Computed values

CCSD(T)//ωB97X-D3(BJ) run on gas-phase dissociative electron attachment e⁻ + GaH2Me → GaH2⁻ + CH3 (remark: not checked against measurements) finished: thermochemical reaction threshold ΔE(0 K) = 2.05 eV
ωB97M-V//ωB97X-D3(BJ) run on gas-phase dissociative ionization e⁻ + SiMe2(NEtMe) → SiMe(NEtMe) + CH3⁺ + 2 e⁻ (remark: not checked against measurements) finished: thermochemical reaction threshold ΔE(0 K) = 11.69 eV
CCSD(T)//ωB97X-D3(BJ) run on gas-phase dissociative electron attachment e⁻ + EtCHO → C2H5⁻ + HCO, parent molecule: propanal (remark: not checked against measurements) finished: thermochemical reaction threshold ΔE(0 K) = 3.75 eV
PBE0-D3(BJ)//ωB97X-D3(BJ) run on gas-phase dissociative electron attachment e⁻ + HfCpBr3 → HfCpBr2⁻ + Br (remark: not checked against measurements; a ground state's spin is unsure) finished: thermochemical reaction threshold ΔE(0 K) = 3.55 eV
ωB97M-V//ωB97X-D3(BJ) run on electron-impact fragmentation of IrF3(OH) gas into the positive ion IrF3⁺ and the negative ion OH⁻ (remark: not checked against measurements; includes a large, rough spin-orbit shift; a ground state's spin is unsure) finished: thermochemical reaction threshold ΔE(0 K) = 12.26 eV
B2GP-PLYP-D3(BJ)//ωB97X-D3(BJ) run on gas-phase dissociative ionization e⁻ + TiCl2(OEt) → TiCl(OEt)⁺ + Cl + 2 e⁻ (remark: not checked against measurements) finished: thermochemical reaction threshold ΔE(0 K) = 11.75 eV
PBE0-D3(BJ)//ωB97X-D3(BJ) run on the gas-phase dissociative ionization e⁻ + AlMeCl2 → AlCl2 + CH3⁺ + 2 e⁻ (remark: not checked against measurements) finished: thermochemical reaction threshold ΔE(0 K) = 13.42 eV
r²SCAN-D4//ωB97X-D3(BJ) run on gas-phase ion-pair dissociation e⁻ + BFCl → BF⁺ + Cl⁻ + e⁻ (remark: not checked against measurements) finished: thermochemical reaction threshold ΔE(0 K) = 10.42 eV
B2GP-PLYP-D3(BJ)//ωB97X-D3(BJ) run on gas-phase dissociative ionization e⁻ + Ru(PMe3) → Ru⁺ + PMe3 + 2 e⁻ (remark: not checked against measurements; spin-contaminated; an atom's spin-orbit lowering may be too small) finished: thermochemical reaction threshold ΔE(0 K) = 8.77 eV
PBE0-D3(BJ)//ωB97X-D3(BJ) run on dissociative electron ionisation of an isolated BeI molecule (products: Be, I⁺, 2 e⁻) (remark: not checked against measurements) finished: thermochemical reaction threshold ΔE(0 K) = 12.95 eV
r²SCAN-D4//ωB97X-D3(BJ) run on gas-phase dissociative electron attachment e⁻ + Hf(OEt)2 → Hf(OEt) + OEt⁻ (remark: not checked against measurements) finished: thermochemical reaction threshold ΔE(0 K) = 3.35 eV
PBE0-D3(BJ)//ωB97X-D3(BJ) run on gas-phase ion-pair formation e⁻ + InMe(tBu) → InMe⁻ + tBu⁺ + e⁻ (remark: not checked against measurements) finished: thermochemical reaction threshold ΔE(0 K) = 7.13 eV
ωB97M-V//ωB97X-D3(BJ) run on the gas-phase dissociative electron attachment e⁻ + Mo(PhEt)(CO) → Mo(CO)⁻ + PhEt, PhEt: ethylbenzene (remark: not checked against measurements; the double hybrid and the other functionals disagree; a ground state's spin is unsure; spin-contaminated) finished: thermochemical reaction threshold ΔE(0 K) = 1.93 eV
B2GP-PLYP-D3(BJ)//ωB97X-D3(BJ) run on reaction FeCl(CO)(g) + e⁻ → FeCl⁻(g) + CO(g) (remark: not checked against measurements; spin-contaminated) finished: thermochemical reaction threshold ΔE(0 K) = -0.18 eV
B2GP-PLYP-D3(BJ)//ωB97X-D3(BJ) run on gas-phase ion-pair formation e⁻ + PMe2(NEt2) → PMe2⁻ + NEt2⁺ (rearranged) + e⁻ (remark: not checked against measurements) finished: thermochemical reaction threshold ΔE(0 K) = 7.45 eV
CCSD(T)//ωB97X-D3(BJ) run on dissociative electron ionisation of an isolated NO molecule (products: N, O⁺, 2 e⁻) (remark: not checked against measurements) finished: thermochemical reaction threshold ΔE(0 K) = 19.85 eV
B2GP-PLYP-D3(BJ)//ωB97X-D3(BJ) run on the gas-phase ion-pair formation e⁻ + CFClI2 → CClI2⁺ + F⁻ + e⁻ (remark: not checked against measurements) finished: thermochemical reaction threshold ΔE(0 K) = 8.39 eV
B2GP-PLYP-D3(BJ)//ωB97X-D3(BJ) run on gas-phase dissociative electron attachment e⁻ + RuMeCl2 → RuCl2 + CH3⁻ (remark: not checked against measurements) finished: thermochemical reaction threshold ΔE(0 K) = 1.94 eV
r²SCAN-D4//ωB97X-D3(BJ) run on the gas-phase dissociative ionization e⁻ + MoClBr3 → MoClBr2⁺ + Br + 2 e⁻ (remark: not checked against measurements) finished: thermochemical reaction threshold ΔE(0 K) = 11.65 eV
PBE0-D3(BJ)//ωB97X-D3(BJ) run on gas-phase dissociative electron attachment e⁻ + Si(vinyl)F3 → Si(vinyl)F2⁻ + F (remark: not checked against measurements) finished: thermochemical reaction threshold ΔE(0 K) = 5.10 eV
CCSD(T)//ωB97X-D3(BJ) run on the gas-phase dissociative ionization e⁻ + Al(nPr)Cl2 → Al(nPr)Cl + Cl⁺ + 2 e⁻ (remark: not checked against measurements) finished: thermochemical reaction threshold ΔE(0 K) = 18.00 eV
CCSD(T)//ωB97X-D3(BJ) run on gas-phase dissociative ionization e⁻ + GeMe3(vinyl) → GeMe2(vinyl)⁺ + CH3 + 2 e⁻ (remark: not checked against measurements) finished: thermochemical reaction threshold ΔE(0 K) = 9.68 eV
PBE0-D3(BJ)//ωB97X-D3(BJ) run on gas-phase ion-pair dissociation e⁻ + RuOBr3 → RuOBr2⁺ + Br⁻ + e⁻ (remark: not checked against measurements) finished: thermochemical reaction threshold ΔE(0 K) = 8.10 eV
PBE0-D3(BJ)//ωB97X-D3(BJ) run on gas-phase dissociative ionization e⁻ + ZnMe(nPr) → ZnMe⁺ + nPr + 2 e⁻ (remark: not checked against measurements) finished: thermochemical reaction threshold ΔE(0 K) = 10.08 eV
ωB97M-V//ωB97X-D3(BJ) run on gas-phase dissociative electron attachment e⁻ + MoCpH(CO)2 → MoH(CO)2⁻ + Cp (remark: not checked against measurements; a ground state's spin is unsure) finished: thermochemical reaction threshold ΔE(0 K) = 2.83 eV
PBE0-D3(BJ)//ωB97X-D3(BJ) run on gas-phase ion-pair dissociation e⁻ + AlF2Br → AlFBr⁺ + F⁻ + e⁻ (remark: not checked against measurements) finished: thermochemical reaction threshold ΔE(0 K) = 11.23 eV
PBE0-D3(BJ)//ωB97X-D3(BJ) run on gas-phase dissociative electron attachment e⁻ + Si(vinyl)F3 → SiF3 + C2H3⁻ (remark: not checked against measurements) finished: thermochemical reaction threshold ΔE(0 K) = 3.94 eV
CCSD(T)//ωB97X-D3(BJ) run on reaction As(OH)(g) + e⁻ → As⁺(g) + OH⁻(g) + e⁻ (remark: not checked against measurements; an atom's spin-orbit lowering may be too small) finished: thermochemical reaction threshold ΔE(0 K) = 11.14 eV
r²SCAN-D4//ωB97X-D3(BJ) run on the gas-phase dissociative ionization e⁻ + Ta(NtBu)(NEt2)2 → Ta(NtBu)(NEt2) + NEt2⁺ (rearranged) + 2 e⁻ (remark: not checked against measurements) finished: thermochemical reaction threshold ΔE(0 K) = 9.18 eV
r²SCAN-D4//ωB97X-D3(BJ) run on gas-phase dissociative ionization e⁻ + (SiH2O)3 → H5O3Si3⁺ (SMILES O1[SiH]O[SiH2]O[SiH2]1) + H + 2 e⁻, parent molecule: cyclotrisiloxane (remark: not checked against measurements) finished: thermochemical reaction threshold ΔE(0 K) = 10.71 eV
r²SCAN-D4//ωB97X-D3(BJ) run on gas-phase dissociative ionization e⁻ + InMe2(NMe3) → InMe2 + NMe3⁺ + 2 e⁻ (remark: not checked against measurements) finished: thermochemical reaction threshold ΔE(0 K) = 8.15 eV
B2GP-PLYP-D3(BJ)//ωB97X-D3(BJ) run on gas-phase dissociative ionization e⁻ + BeMe2 → BeMe + CH3⁺ + 2 e⁻ (remark: not checked against measurements) finished: thermochemical reaction threshold ΔE(0 K) = 13.66 eV